Simulation summary

crystal  symmetry  system  method  conduction-band effective mass [m_0]
BeBrCl  #55  ε_[001] = -3%, uniaxial  r2SCAN+rVV10  0.55